DFT results

cesium sodium arsenide CsNa₂As [Fm3̄m]
functional: HSE06
theoretical band gap: 1.21 eV

yttrium hydride Y₃H₂ [P6₃/mmc]
functional: r²SCAN+rVV10
theoretical band gap: 0.00 eV